- orthorhombic ScPd8Al2 [Immm]: r2SCAN interband imaginary permittivity ε″ at 3 eV 14, interband imaginary permittivity ε″ at 5 eV 5.8
- Hf4CuSnC2 [P-6m2]: r2SCAN interband imaginary permittivity ε″ at 3 eV 13, interband imaginary permittivity ε″ at 5 eV 10
- orthorhombic Ir2Zn5Ga [Immm]: r2SCAN interband imaginary permittivity ε″ at 3 eV 12, interband imaginary permittivity ε″ at 5 eV 8.5
- rhombohedral PdPt2Cu6 [R-3m]: r2SCAN interband imaginary permittivity ε″ at 3 eV 10, interband imaginary permittivity ε″ at 5 eV 4.2
- fluorite-type TiH2: r2SCAN interband imaginary permittivity ε″ at 3 eV 11, interband imaginary permittivity ε″ at 5 eV 3.7
- cubic ScZrRhZn [F-43m]: r2SCAN interband imaginary permittivity ε″ at 3 eV 12, interband imaginary permittivity ε″ at 5 eV 13
- monoclinic Ba2Cu2In [C2/c]: r2SCAN interband imaginary permittivity ε″ at 0.5 eV 62, interband imaginary permittivity ε″ at 0.75 eV 43, interband imaginary permittivity ε″ at 1 eV 41, interband imaginary permittivity ε″ at 1.25 eV 35, interband imaginary permittivity ε″ at 1.5 eV 24, interband imaginary permittivity ε″ at 2 eV 12
- tetragonal Ca2Ag4GaAl3 [P-4m2]: r2SCAN interband imaginary permittivity ε″ at 3 eV 3.5, interband imaginary permittivity ε″ at 5 eV 4.7
- orthorhombic Sr2Au3Ge [Pmm2]: r2SCAN interband imaginary permittivity ε″ at 0.5 eV 19, interband imaginary permittivity ε″ at 0.75 eV 15, interband imaginary permittivity ε″ at 1 eV 22, interband imaginary permittivity ε″ at 1.25 eV 26, interband imaginary permittivity ε″ at 1.5 eV 18, interband imaginary permittivity ε″ at 2 eV 12
- rhombohedral Mg5Ag [R32]: r2SCAN interband imaginary permittivity ε″ at 3 eV 3.3, interband imaginary permittivity ε″ at 5 eV 0.72
- 2H-NbTe2: r²SCAN+rVV10 interband imaginary permittivity ε″ at 0.5 eV 17, interband imaginary permittivity ε″ at 0.75 eV 12, interband imaginary permittivity ε″ at 1 eV 12, interband imaginary permittivity ε″ at 1.25 eV 10, interband imaginary permittivity ε″ at 1.5 eV 6.9, interband imaginary permittivity ε″ at 2 eV 9.1
- HfBi [P213]: r2SCAN interband imaginary permittivity ε″ at 0.5 eV 27, interband imaginary permittivity ε″ at 0.75 eV 20, interband imaginary permittivity ε″ at 1 eV 19, interband imaginary permittivity ε″ at 1.25 eV 22, interband imaginary permittivity ε″ at 1.5 eV 21, interband imaginary permittivity ε″ at 2 eV 19
- monoclinic Pd8AuSb2 [C2/m]: r2SCAN interband imaginary permittivity ε″ at 3 eV 11, interband imaginary permittivity ε″ at 5 eV 5.7
- tetragonal Ca2MgCu4 [I4/mcm]: r2SCAN interband imaginary permittivity ε″ at 3 eV 5.6, interband imaginary permittivity ε″ at 5 eV 3.6
- monoclinic Ag2PS5 [Cm]: r²SCAN+rVV10 interband imaginary permittivity ε″ at 0.5 eV 3.5, interband imaginary permittivity ε″ at 0.75 eV 4.3, interband imaginary permittivity ε″ at 1 eV 2.7, interband imaginary permittivity ε″ at 1.25 eV 2.9, interband imaginary permittivity ε″ at 1.5 eV 3.7, interband imaginary permittivity ε″ at 2 eV 1.9
- tetragonal CaCu8As4 [I4/m]: r2SCAN interband imaginary permittivity ε″ at 0.5 eV 48, interband imaginary permittivity ε″ at 0.75 eV 18, interband imaginary permittivity ε″ at 1 eV 13, interband imaginary permittivity ε″ at 1.25 eV 15, interband imaginary permittivity ε″ at 1.5 eV 16, interband imaginary permittivity ε″ at 2 eV 17
- orthorhombic BaSrPd2 [Pmc21]: r2SCAN interband imaginary permittivity ε″ at 0.5 eV 43, interband imaginary permittivity ε″ at 0.75 eV 32, interband imaginary permittivity ε″ at 1 eV 34, interband imaginary permittivity ε″ at 1.25 eV 21, interband imaginary permittivity ε″ at 1.5 eV 16, interband imaginary permittivity ε″ at 2 eV 10
- orthorhombic Sr2Au [Cmc21]: r2SCAN interband imaginary permittivity ε″ at 0.5 eV 42, interband imaginary permittivity ε″ at 0.75 eV 22, interband imaginary permittivity ε″ at 1 eV 26, interband imaginary permittivity ε″ at 1.25 eV 30, interband imaginary permittivity ε″ at 1.5 eV 19, interband imaginary permittivity ε″ at 2 eV 8.3
- orthorhombic YNiAl [Pnma]: r2SCAN interband imaginary permittivity ε″ at 3 eV 11, interband imaginary permittivity ε″ at 5 eV 6.4
- hexagonal LaPtTl [P-62m]: r2SCAN interband imaginary permittivity ε″ at 3 eV 13, interband imaginary permittivity ε″ at 5 eV 9.1
- orthorhombic Ba2Au2Bi [Immm]: r²SCAN+rVV10 interband imaginary permittivity ε″ at 0.5 eV 17, interband imaginary permittivity ε″ at 0.75 eV 12, interband imaginary permittivity ε″ at 1 eV 10, interband imaginary permittivity ε″ at 1.25 eV 15, interband imaginary permittivity ε″ at 1.5 eV 19, interband imaginary permittivity ε″ at 2 eV 15
- hexagonal Sc4Al3 [P6/mmm]: r2SCAN interband imaginary permittivity ε″ at 0.5 eV 29, interband imaginary permittivity ε″ at 0.75 eV 31, interband imaginary permittivity ε″ at 1 eV 38, interband imaginary permittivity ε″ at 1.25 eV 25, interband imaginary permittivity ε″ at 1.5 eV 22, interband imaginary permittivity ε″ at 2 eV 21
- tetragonal SrPt2Ge2 [I4/mmm]: r2SCAN interband imaginary permittivity ε″ at 0.5 eV 59, interband imaginary permittivity ε″ at 0.75 eV 37, interband imaginary permittivity ε″ at 1 eV 25, interband imaginary permittivity ε″ at 1.25 eV 23, interband imaginary permittivity ε″ at 1.5 eV 19, interband imaginary permittivity ε″ at 2 eV 8.7
- tetragonal Hf2WSi2 [P4/mbm]: r2SCAN interband imaginary permittivity ε″ at 0.5 eV 62, interband imaginary permittivity ε″ at 0.75 eV 40, interband imaginary permittivity ε″ at 1 eV 32, interband imaginary permittivity ε″ at 1.25 eV 29, interband imaginary permittivity ε″ at 1.5 eV 30, interband imaginary permittivity ε″ at 2 eV 20
- La8C3NCl4 [R-3m]: r2SCAN interband imaginary permittivity ε″ at 0.5 eV 15, interband imaginary permittivity ε″ at 0.75 eV 12, interband imaginary permittivity ε″ at 1 eV 7.5, interband imaginary permittivity ε″ at 1.25 eV 8.9, interband imaginary permittivity ε″ at 1.5 eV 9.2, interband imaginary permittivity ε″ at 2 eV 4.0
- monoclinic Rh2Pt2Cu [C2/m]: r2SCAN interband imaginary permittivity ε″ at 3 eV 14, interband imaginary permittivity ε″ at 5 eV 4.9
- tetragonal ScMgZr2N [P4/mmm]: r2SCAN interband imaginary permittivity ε″ at 3 eV 12, interband imaginary permittivity ε″ at 5 eV 5.9
- PtZnGe [P4/nmm]: r2SCAN interband imaginary permittivity ε″ at 0.5 eV 95, interband imaginary permittivity ε″ at 0.75 eV 48, interband imaginary permittivity ε″ at 1 eV 50, interband imaginary permittivity ε″ at 1.25 eV 28, interband imaginary permittivity ε″ at 1.5 eV 19, interband imaginary permittivity ε″ at 2 eV 15
- tetragonal BaPdPtSb2 [I4/mmm]: r²SCAN+rVV10 interband imaginary permittivity ε″ at 3 eV 8.7, interband imaginary permittivity ε″ at 5 eV 6.7
- hexagonal CaC12 [P6/mmm]: r²SCAN+rVV10 interband imaginary permittivity ε″ at 3 eV 2.1, interband imaginary permittivity ε″ at 5 eV 2.9
- BaPdPt2Ga4 [R-3m]: r2SCAN interband imaginary permittivity ε″ at 3 eV 7.4, interband imaginary permittivity ε″ at 5 eV 6.5
- tetragonal Sc2SbN [P4/nmm]: r2SCAN interband imaginary permittivity ε″ at 0.5 eV 22, interband imaginary permittivity ε″ at 0.75 eV 12, interband imaginary permittivity ε″ at 1 eV 17, interband imaginary permittivity ε″ at 1.25 eV 13, interband imaginary permittivity ε″ at 1.5 eV 12, interband imaginary permittivity ε″ at 2 eV 11